Simulation summary

1. Ba3MoO6 in P21/c: an optimally tuned hybrid (PBE-based) tuned fraction of short-range exact exchange 19.6 %, WF spread Ω for the orbital used to tune the hybrid 1.55 Å²
2. FeVMoO$_7$ in P-1, No. 2: HSE06 theoretical smallest direct gap 3.79 eV, ρ 3.63 g/cm3, energy above the lowest-energy combination of other phases -9 meV per atom
3. La$_3$Ni$_4$Si$_4$ in Immm, No. 71: GGA-PBEsol ρ 6.43 g/cm3, energy above the lowest-energy combination of other phases 10 meV per atom, N(E$_F$) 0.92 per eV per atom
4. Y$_2$VO$_5$ in C2/c, No. 15: r2SCAN+U volume 14.0 Å³/atom
5. TiGe$_{16}$Si$_{15}$S$_{48}$ in P1, No. 1, gap: HSE06, wavelength: 589, thickness: 500: an independent-particle absorption spectrum (r2SCAN+D4, shifted to HSE06's gap) theoretical offset of the absorption edge above E$_g$ 0.30 eV, refractive index n (λ = 589 nm) 2.63, birefringence value (Δn) at λ = 589 nm 0.206
6. AgF$_2$ in Pbcn, No. 60: r2SCAN+rVV10 K$_0$ 43 GPa
7. FePd$_4$ in I4/m, No. 87, (121) facet: RPBE RPBE ΔE$_{ads}$(*N) 0.59 eV
8. HfZr$_4$C$_5$ in I4/mmm, No. 139: r²SCAN K$_0$ 234 GPa
9. Bi$_7$Ta$_3$O$_{18}$ in P1, No. 1, (001) facet: r²SCAN (remark: perhaps lowered by a distortion) specific surface energy 0.68 J/m2
10. LiPbI$_3$ in P-3, No. 147: r²SCAN theoretical smallest direct gap 3.21 eV
11. CsLaZnS$_3$ in Cmcm, No. 63: r2SCAN+rVV10 formation energy per atom -1.78 eV/atom
12. LaZn2Al2 in I4/mmm: r²SCAN r.m.s. velocity on the Fermi surface 7.57 10⁵ m/s, a-axis plasma energy ħω_p 5.17 eV, unscreened plasma frequency along b 5.17 eV, plasma frequency for light polarized along c 3.78 eV
13. ZnTi$_4$N$_3$ in P6$_3$/mmc, No. 194, (10-10) facet: RPBE RPBE ΔE$_{ads}$(*H) -0.84 eV, RPBE ΔE$_{ads}$(*N) -1.63 eV, hydrogen adsorption energy minus nitrogen adsorption energy calculated with the RPBE functional 0.794 eV
14. CuMgO₂ in #12, (10-1)-oriented surface: r2SCAN+rVV10 VBM depth below vacuum 5.02 eV
15. La3Pt4Zn4 in Immm: r2SCAN+rVV10, for its lowest face surface formation energy per unit area 1.21 J/m2, Φ 3.01 eV
16. Ca$_4$Sb$_2$Te in I-42d, No. 122: r²SCAN K$_0$ 41 GPa
17. TmNiC$_2$ in Amm2, No. 38: r²SCAN formation energy per atom -0.47 eV/atom
18. Zr6Pd7Al16 in Fm-3m, (211) surface: r2SCAN+rVV10 specific surface energy 2.07 J/m2
19. HfTa$_3$Si$_2$ in Fmm2, No. 42, (113) facet: r²SCAN specific surface energy 2.62 J/m2
20. Mg$_2$MnPd$_6$ in P4$_2$/mnm, No. 136: r²SCAN volume 15.2 Å³/atom
21. zinc-blende CdSe in F-43m, interstitial Ca: a hydrogen-like model (on r2SCAN's band mass) (remark: a hydrogen-like estimate) donor level below the CBM 0.02 eV, min(E$_T$ − E$_V$, E$_C$ − E$_T$) for the deepest defect level 0.06 eV
22. Ti$_3$InC$_2$ MAX phase, dilute V impurity: r²SCAN V solution enthalpy -0.74 eV, dissolution energy of vanadium at saturation -0.07 eV, V-induced volume change per dopant atom -3.2 Å3
23. SrAu$_2$In$_2$ in P4/nmm, No. 129, neutral gold vacancy (V$_{Au}$), Au-rich: r²SCAN energy of formation 0.85 eV
24. LaScGe$_3$ in P6$_3$/mmc, No. 194: r²SCAN magnetization M 0.07 Bohr magnetons per atom